AlIn5N6 (Cm, monoclinic), mercury-on-indium substitution (site 4 of 5), 1 in 15; GGA-PBEsol; substitution energy: 3.25 eV
B2 AlCo, tin-on-aluminum substitution, 1 in 16; LAK (remark: doubtful: it includes the strain energy of another functional's geometry); substitution energy: 2.74 eV
GaInSeTe (R3m, rhombohedral), two-dimensional (2D) nanosheet, 1 layer; PBE+D3; cleavage energy: 0.30 J/m2
L10 PtNi (P4/mmm, tetragonal), (101) facet, 17.4 Å film; MEAM (force field); surface energy: 1.66 J/m2
GaIn3S6 (R3, rhombohedral); GGA-PBEsol; lattice constant a: 6.460 Å; lattice constant c: 17.33 Å
β-brass (ZnCu) (Pm-3m, cubic); revPBE+D3(BJ) (remark: doubtful: it includes the strain energy of another functional's geometry); formation energy: -0.07 eV/atom; vs measured: formation enthalpy -23.45 kJ/mol (β′, 298 K)
Mg2SnBr6 (C2/m), sheet, 1 layer; PBE+D3(BJ); formation energy: -1.41 eV/atom
YSc2AlN4 (R3m), (11-20) surface, 8.0 Å film; LDA; calculated smallest direct gap: 1.668 eV
Ti3GeN4O2 (P1, triclinic); MACE-MPA-0 (machine-learned potential); shear modulus (Hill average): 28.60 GPa; Young's modulus (Hill average): 73.80 GPa; highest zone-centre vibration of the computed cell: 706.5 cm⁻¹; energy of mixing from Ti2N2O and Ge2N2O in the Cmc21 structure: 35.68 meV/atom; Poisson's ratio (Hill average): 0.290; longitudinal speed of sound in a polycrystal: 5.579 km/s
HfSTe, sheet; GGA-PBE (remark: doubtful); work function: 4.77 eV
Pt3SSe2Te3 (P3m1, trigonal); LDA; density of states within about 0.2 eV of the Fermi level: 0.345 states/eV per atom
Cu2SrAs2 (I4/mmm, tetragonal), (101) facet, 3.9 Å film; r²SCAN (remark: doubtful: it includes the strain energy of another functional's geometry); surface energy: 0.71 J/m2
Al4CuRu (R-3m, rhombohedral); SevenNet-l3i5 (machine-learned potential) (remark: without LO-TO splitting); highest zone-center phonon frequency: 269 cm-1
C15b AuBe5; GGA-PBE; density of states within about 0.4 eV of the Fermi level: 0.150 states/eV per atom
CuPt-ordered InGaSb2 (R3m), (11-20) surface, 8.9 Å film; LDA; electron affinity: 4.15 eV
Co3CrS4Br4, two-dimensional (2D) nanosheet; PET-OMat-S (machine-learned potential); energy of mixing from CrSBr and CoSBr as such sheets: 24.53 meV/atom
GaBAsSb (R3m, rhombohedral), (11-20) facet, 3.8 Å film; PBE+D3; electron affinity: 3.89 eV
3C-AlN, (110) facet, 9.2 Å film; LDA; mean distance to the nearest neighbour: 1.831 Å; distance between the film's outermost nuclei: 7.638 Å; shortest distance between two atoms: 1.772 Å
BiSb3SeTe5 (Cm, monoclinic), two-dimensional (2D) nanosheet, 2 layers; HSE06@PBE; electron affinity: 4.22 eV
rhombohedral Sb, (0001) facet, 14.7 Å film; LDA (remark: doubtful: the k-mesh, or the interpolation on it, may be too coarse); work function: 4.45 eV; vs measured: Sb (R-3m): work function 4.55 eV (polycrystal, preferred literature value)
hcp Zn (P63/mmc); GGA-PBEsol; lattice constant a: 2.586 Å; lattice constant c: 4.910 Å; density: 7.636 g/cm³; mean distance to the nearest neighbour: 2.586 Å; shortest distance between two atoms: 2.586 Å; vs measured: a = 2.665, c = 4.946 Å (hexagonal), density 7.14 g/cm³ (distorted hcp, 298 K)
Sb4SeTe5 (P-1); HSE06@PBE; calculated widest gap near the Fermi level: 0.535 eV; calculated gap between filled and empty levels: 0.535 eV
zinc-blende GaAs (F-43m, cubic), (110) facet, 16.1 Å film; vdW-DF-C09; calculated band gap: 0.81 eV; vs measured: bulk GaAs (sphalerite, F-43m): band gap 1.43 eV (at Γ)
Zn4CdSe5 (I-4m2, tetragonal), (100) facet, 8.1 Å film; GGA-PBE; ionization energy: 5.68 eV